First-principles data

Zr2PbCaO6 (#25) / LDA (remark: doubtful) / hole effective mass (harmonic mean over directions): 2.442 mₑ
Be2C (Fm-3m), -0.75% uniaxial strain along [111] / PBEsol / hole effective mass (harmonic mean over directions): 0.297 mₑ / strain-induced change in total energy: 0.575 meV/atom / applied uniaxial stress (σ > 0 for tension): -3.651 GPa
α-Si3N4, ε_biax = +2.4% in the (11-20) plane, all other strains zero / PBE / hole effective mass (harmonic mean over directions): 1.516 mₑ / average in-plane stress (tensile positive): 11.87 GPa
ordered Sn0.25Ge0.25Si0.5O2 (#71) / PBE / hole effective mass (harmonic mean over directions): 1.357 mₑ
ScInGaN3 (Imm2) / SCAN / hole effective mass (harmonic mean over directions): 0.821 mₑ
TaScO4 (#14), (001)-plane biaxial strain: -2.4% / PBE (remark: doubtful) / hole effective mass (harmonic mean over directions): 2.810 mₑ
BaMgTe2O7 (Ama2), +3% uniaxial strain along [100], other dimensions held / PBE (remark: doubtful) / hole effective mass (harmonic mean over directions): 2.144 mₑ
Ruddlesden-Popper ZrSr2O4 (#139), (001)-plane biaxial strain: +2.4% / revTPSS / hole effective mass (harmonic mean over directions): 1.514 mₑ / strain-induced change in total energy: 12.74 meV/atom / average in-plane stress (tensile positive): 5.368 GPa
ScLaB2Se6 (#148) / SCAN / hole effective mass (harmonic mean over directions): 0.561 mₑ
ordered Ga0.4Al0.6P (#160) / BLYP / hole effective mass (harmonic mean over directions): 0.266 mₑ
layered perovskite Ta2SrLi2O7 (#139) / LAK / hole effective mass (harmonic mean over directions): 1.545 mₑ
ordered Mg0.5Zn0.5Se (#156) / LDA / hole effective mass (harmonic mean over directions): 0.308 mₑ / arithmetic mean of the Voigt and Reuss shear moduli: 20.63 GPa / E_VRH: 55.36 GPa / elastic stiffness coefficient c11: 88.39 GPa / elastic stiffness coefficient c12: 45.80 GPa
ordered Si0.5Ge0.5 (#11) / r²SCAN / hole effective mass (harmonic mean over directions): 0.156 mₑ
BaScPI2 (#187), at 6 GPa / r2SCAN+rVV10 / hole effective mass (harmonic mean over directions): 0.238 mₑ
In6ZnGeN8 (#156) / mBJ / hole effective mass (harmonic mean over directions): 0.308 mₑ
α-quartz SiO2 (#152), (0001)-plane biaxial strain: +0.75% / PBE (remark: doubtful) / hole effective mass (harmonic mean over directions): 3.495 mₑ